Computed values

crystal; symmetry; system; functional; remark; result
CaPdMnGe₂(1 0 0) slab; I4̄m2; film thickness 4.1 Å; DFT-PBEsol; -; magnetization M 0.68 μB per atom
BaZn₃Al₄; P4/mmm; Ga_Al, 1 of 16 replaced; r2SCAN+D3(BJ)-ATM+SOC; -; mean density of states in a window of roughly ±0.4 eV centred on EF 0.317 states/eV per atom
TaNb₃O₈F₄; Pmm2; -; DFT-HSE06; -; "mass density 4.576 g/cm³; average nearest-neighbor distance 1.931 angstrom; lattice constant a 5.611 angstrom; length of lattice vector b 7.620 angstrom; c-axis length 5.633 angstrom; avg. distance from Ta to its 6 NNs 1.960 angstrom"
Na2MoF6; P-31m; -; TM; -; "mean density of states in a window of roughly ±0.4 eV centred on EF 0.461 states/eV per atom; spin polarisation of the electronic states near the Fermi level 100 %; maximum local spin moment 1.706 μB"
Ga5SnP2As2Sb2; Cm; far pair; DFT-r2SCAN; -; E_int of the pair (< 0 for attraction) -0.157 eV
Y₂Ga₂Se; R3̄m; -; rSCAN; -; mean density of states in a window of roughly ±0.2 eV centred on EF 0.220 states/eV per atom
Nb₆VPd(1 0 0) slab; I4/mmm; film thickness 11.4 Å; DFT-r2SCAN; -; surface energy γ 2.25 J m-2
Fe₆In₂SnPb₃; Imm2; -; DFT-r2SCAN; not the ground state; formation energy 0.21 eV/atom